Calculated properties

Compound	Symmetry	Case	Functional	Result
PdPt7GeSi7	Pm	+3% isotropic strain within the (001) plane	DFT-PBE	calculated VBM–CBM gap 0.0 eV
ordered Ga0.4Al0.6As	R3m	-	DFT (LDA)	elastic constant C13 38.28 GPa; elastic constant C33 149.0 GPa; elastic constant C44 37.48 GPa; Poisson's ratio (Voigt–Reuss–Hill average) 0.261; empirical Vickers hardness estimate 6.433 GPa; speed of sound (longitudinal, polycrystalline) 5.460 km/s